Computed values

r2SCAN+rVV10 predicts that an unsupported 3-cation-layer ZrO2 (010) slab cleaved from the monoclinic P21/c phase (adsorbate-free) (remark: not checked against measurements; it may have no barrier to the lower form; only metastable) has an effective coordination number in cation layer 1 (counted from the surface, mean of both faces) of 5.0 and an effective coordination number in cation layer 2 (counted from the surface, mean of both faces) of 6.8.

r2SCAN-D4/SMD//B3LYP-D4 gives HF-induced Si–Si bond scission in the silicon model cluster Si(OH)3–SiH3 in the aqueous phase (1 further explicit water, etchant at 1 mol/L, an alternative to the lowest path found, associative path) (remark: this method missed its lab check) a Gibbs energy barrier at 25 °C (largest rise from the reactants or any minimum reached first) of 96.3 kJ/mol.

r2SCAN+rVV10//rev-vdW-DF2 gives the decomposition of SiClCH3* to CH3* + SiCl* on the Si-terminated (10-11) facet of hexagonal-phase MoSi2 (remark: not checked against measurements) a reaction energy (each species adsorbed separately) of -0.24 eV.

rev-vdW-DF2 gives inward diffusion of H at the Al/Ni-terminated NiAl(110) surface (1.4 H atoms/nm², from its most stable site up to 2.15 Å deep to that 2.15 to 4.3 Å deep) (remark: not checked against measurements) an overall barrier (without zero-point energy) of 0.61 eV, a zero-point correction to the barrier of 0.01 eV and a rate prefactor (300 °C) of 7.8e+12 s⁻¹.

DD-RSH-CAM predicts that the N_O defect in bixbyite Dy2O3 has a distance from the N atom to its nearest neighbour, O (charge +3) of 1.23 Å, a displacement of the N atom from the lattice site (charge +3) of 1.16 Å, a distance from the N atom to its nearest neighbour, O (charge +2) of 1.37 Å, a displacement of the N atom from the lattice site (charge +2) of 0.97 Å, a distance from the N atom to its nearest neighbour, Dy (charge 0) of 2.29 Å and a displacement of the N atom from the lattice site (charge 0) of 0.09 Å.

scalar-relativistic r2SCAN gives a two-atom system of uncharged B and Sr in free space (lowest of the calculated electronic states) a highest occupied orbital energy (0.125 Å apart) of -3.85 eV, a highest occupied orbital energy (0.15 Å apart) of -3.80 eV, a highest occupied orbital energy (0.2 Å apart) of -3.77 eV, a highest occupied orbital energy (0.25 Å apart) of -3.75 eV, a highest occupied orbital energy (0.3 Å apart) of -3.54 eV and a highest occupied orbital energy (0.35 Å apart) of -3.51 eV.

PBEsol (partly with r2SCAN force constants) + T-matrix and Boltzmann transport gives the Sn_Zn defect in ZnSe (net charge +2 per defect, number density 1 x 10^20/cm^3, scattering by free charge carriers excluded) (remark: the same calculation in r2SCAN missed its lab check on dopants that give free carriers; the change in the bonds probably reaches beyond the atoms calculated) a mean phonon-defect scattering rate from the mass change alone (0.5 THz) of 0.014 ns⁻¹, a mean phonon-defect scattering rate from the mass change alone (1 THz) of 0.45 ns⁻¹, a mean phonon-defect scattering rate from the mass change alone (1.5 THz) of 11 ns⁻¹, a mean phonon-defect scattering rate from the mass change alone (2 THz) of 15 ns⁻¹ and a mean phonon-defect scattering rate from the mass change alone (3 THz) of 5.4 ns⁻¹.

HISS predicts that a near-interface O vacancy in Al2O3/4H-SiC(0001) (3.1 Å into the amorphous Al2O3 from interface 2, the C face, (000-1), of 4H-SiC against Al2O3, at a site bonded to 3 Al, Fermi level at the VBM of 4H-SiC, against O2 molecules) (remark: one site in one model; a lower structure may be missing; not checked against measurements) has a formation energy (charge +2) of 2.64 eV.

PBE0-D3(BJ) predicts that the gas-phase reaction TiCp2Et2 → TiCp2HEt + C2H4 (remark: not checked against measurements) has an activation enthalpy at 298 K (one step) of 132.5 kJ/mol and an activation entropy at 298 K and 1 bar (one step) of -3 J/(mol K).

RPBE//r2SCAN+rVV10 predicts that the reaction SiH2Cl2(g) → SiH2Cl* + Cl* (dissociative adsorption) at neighbouring atoms of two dimers in one row (bare Si and bare Si) on otherwise H-passivated Si(001)-2×1 surface (2.36 nm² supercell) (remark: not checked against measurements) has an adsorption energy before reaction (negative if bound) of 0.25 eV and a reaction energy (from the separated reactants to the product) of -1.81 eV.

DFT (r2SCAN) predicts that an In atom (bonded to 5 O; 3.65 Å from the defect) at interstitial H (charge -1; as a hydroxyl; nearest metals Ga at 2.4 Å, In at 2.6 Å, In at 2.7 Å, Zn at 3.3 Å and In at 3.6 Å) in amorphous In-Ga-Zn oxide (In:Ga:Zn = 3:1:2) (remark: not checked against measurements; a learned potential made the glass; it may ionize in a larger cell; metals trap two of the electrons, and in HSE06 such forms are almost never as stable as charge +1; without the cell's charged background, about 0.2 eV higher per unit of positive charge; with the core hole its sign may differ) has an initial-state In 1s binding-energy shift (relative to its element's mean in the defect-free film) of -0.52 eV and an initial-state In 1s binding-energy shift (relative to the same atom without the defect) of -0.06 eV.

HISS gives V_O–N complex near the a-SiO2/a-InGaZnO4 interface (1.3 Å from interface 1 on the amorphous InGaZnO4 side) (remark: one site in one model; the passivant doesn't stay bonded at the defect; includes a wider rearrangement of the stack; the same calculation in HSE06 missed its lab check) a transition level above valence band of amorphous InGaZnO4 (+3/0) of 2.13 eV.

r2SCAN on r2SCAN+rVV10 geometries predicts that a surface N atom (bonded to H and 2 Si; 0.3 Å below the adsorbate-free surface's top heavy atom) beside reacted CH4 (split into CH3 (on Si) and H (on N)) on clean β-Si3N4(0001) surface (surface coverage 0.67 nm⁻²) (remark: the surface is metastable, as it has a lower form; other products may be lower) has a Bader charge of N (ground state) of -1.95 e and a Bader charge of N (with the core hole, counting its charge) of -1.56 e.

LAK with a full core hole on r2SCAN geometries predicts that an O atom (neighbours In at 2.11 Å (which has 6 O), In at 2.12 Å (6 O), In at 2.21 Å (6 O)) in amorphous multicomponent oxide with In, Ga and Zn cations in a mole ratio of 5:1:3 (defect-free, melt-quenched sample 1, broadened by 1 eV, energy scale aligned to the experimental peak of ZnO) (remark: not checked against measurements; a learned potential made the glass) has a peak cross-section of the O K-edge absorption (1st of 5 peaks) of 0.85 Mb, a peak cross-section of the O K-edge absorption (2nd of 5 peaks) of 0.70 Mb, a peak cross-section of the O K-edge absorption (3rd of 5 peaks) of 0.71 Mb, a peak cross-section of the O K-edge absorption (4th of 5 peaks) of 0.41 Mb and a peak cross-section of the O K-edge absorption (5th of 5 peaks) of 0.43 Mb.

rev-vdW-DF2 gives the CH2NC(CH3)NC + O → CHNC(CH3)NC + OH reaction with all species adsorbed on Ni(111) (remark: not checked against measurements) a reaction energy (each species adsorbed separately) of 0.04 eV.

LAK on r2SCAN geometries predicts that an O atom (neighbours Ga at 1.86 Å (which has 4 O), In at 2.03 Å (4 O), Zn at 2.14 Å (4 O); 2.02 Å from the defect) at an O vacancy holding one H (charge +1; as H on metal; the missing O was bonded to 1 In, 2 Ga and 1 Zn; nearest metals Ga at 2.0 Å, Ga at 2.0 Å, Zn at 2.1 Å, In at 2.4 Å and Zn at 3.7 Å) in amorphous InGaZnO4 with a low mass density of 5.24 g cm⁻³ (remark: such values missed their lab check; a learned potential made the glass; the structure isn't a minimum in HSE06; the sign means little, as η is near 1) has a quadrupole coupling C_Q of ¹⁷O of -4.91 MHz and a field-gradient asymmetry η of 0.99.